Simulation summary

Compound	Space group	Case	Method	Remark	Indium-115 isotropic HFC constant [MHz]	Anisotropic ¹¹⁵In hyperfine interaction constant b (A∥ = a + 2b) [MHz]
bixbyite diindium trioxide	Ia-3, no. 206	Zn on the In site, charge 0, spin 1/2, on the In site with 6 O at a mean 2.19 Å, about C2 symmetry, nucleus: In with 6 O at 2.12 to 2.42 Å, 2.42 Å from the atom with the most spin, mean of 2 alike	PBEsol on HSE06 geometries	a lower, rearranged state exists; the isotropic part lacks core polarization	-94.5	1.84
indium gallium zinc oxide (InGaZnO4)	P2/m, no. 10	F interstitial next to the F interstitial, Ga and Zn ordered in rows, charge -1, spin 1/2, about Cs symmetry, nucleus: In with 6 O at 2.14 to 2.24 Å, 3.12 Å from the atom with the most spin	DD-PBE0 on HSE06 geometries	this charge is never the stable one; the isotropic part lacks core polarization	-16.8	-0.61